Compound & Method & E$_{rel}$ (start = 0) [eV] \\
\hline
Si: silicon with 2 B, 1 F and 1 H added, and 1 Si removed, in charge state −1, structure 462253 & PBEsol & -0.32 \\